First-principles data

Crystal; Space group; System; Theory; Result
Pt₇Ag₆(10-11) surface; R-3m; film thickness 9.0 Å; EAM (force field); surface energy γ 1.65 J/m^2
NpAsTe(100) surface; P4/nmm; film thickness 10.1 Å; PBEsol; "mean nearest-neighbour distance 2.908 angstrom; separation of the film's two opposite outermost atomic planes 8.513 angstrom; min. internuclear distance 2.721 angstrom"
Zr₂CoSi; Pmc2₁; -; r2SCAN; density of electronic states g(E) within roughly 0.4 eV on either side of the Fermi level 0.858 states/eV per atom
Li2SnS2Se; Cmc21; -; HSE06; average volume per atom 23.4 Å3/atom